| compound | space group | system | theory | remark | result |
|---|---|---|---|---|---|
| cubic GaP | - | Ga-site Ru (Ru_{Ga}), 1 in every 27 substituted | HSE06+SOC | - | highest spin magnetic moment among all atomic sites 0.387 μ_B; largest absolute orbital contribution to an atom's magnetic moment 0.234 μ_B |
| EuVO4 | - | slab cut parallel to the (001) plane, ~11 Å thick, outermost O replaced by Se | HSEsol | doubtful: the run may have ended in a false, metastable or unconverged electronic or spin state | highest spin magnetic moment among all atomic sites 6.363 μ_B |
| AlVO4 | No. 30 | O-site Br (Br_{O}) (next to 2 Al and 1 V), 1 in every 16 substituted | DFT-HSE06 | doubtful: differences from other cells or methods may come from unequal k-meshes, smearings or other settings | highest spin magnetic moment among all atomic sites 0.787 μ_B |
| MnPtCuAl | No. 216 | (110) slab, slab thickness = 4.2 Å | PBEsol+SOC | - | highest spin magnetic moment among all atomic sites 3.904 μ_B; largest absolute orbital contribution to an atom's magnetic moment 0.033 μ_B |
| SrCaZnPAs | No. 36 | neutral Zn antisite on the P site (Zn_{P}), 30-atom host supercell | DFT-r2SCAN | doubtful: the result may have an error that comes from the set-up or the analysis | highest spin magnetic moment among all atomic sites 0.149 μ_B |
| ordered InP0.5As0.5 | No. 25 | neutral In vacancy (V_{In}) (site 3 of 5), 32-atom host supercell | DFT-r2SCAN | - | highest spin magnetic moment among all atomic sites 0.304 μ_B |
| Li2ReBr6 | P-31m | sheet, 2 layers | DFT-HSE06 | not the ground state | highest spin magnetic moment among all atomic sites 2.667 μ_B |
| Cs2NaUCl6 | Fm-3m | - | DFT-r2SCAN | - | highest spin magnetic moment among all atomic sites 2.907 μ_B |
| Cs2NaNbOF5 | No. 107 | Nb-site vanadium, 1 in every 4 substituted | HSE12s | - | highest spin magnetic moment among all atomic sites 0.850 μ_B |
| EuFeO3 | Pnma | (100) surface, 8.0 Å film | DFT-HSE06 | not the ground state | highest spin magnetic moment among all atomic sites 6.089 μ_B |
| Al4CO4 | No. 36 | Al-site Re (Re_{Al}) (site 3 of 3), 1 in every 16 substituted | r²SCAN+D3(BJ)-ATM | doubtful: differences from other cells or methods may come from unequal k-meshes, smearings or other settings | highest spin magnetic moment among all atomic sites 0.819 μ_B |
| Cu2V2O7 | No. 43 | (010) slab, slab thickness = 5.1 Å | DFT-PBEsol | not the ground state; doubtful: the cell isn't fully relaxed | highest spin magnetic moment among all atomic sites 0.497 μ_B |